| Compound | Symmetry | Method | Result | expt. |
|---|---|---|---|---|
| Ru2MnGe | Fm-3m | GGA-PBEsol | unit-cell parameter a 5.929 Å | a = 5.985 Å (L21, 298 K) |
| La2ZrS5 | Pnma | r²SCAN | atomization energy per atom 5.83 eV per atom | - |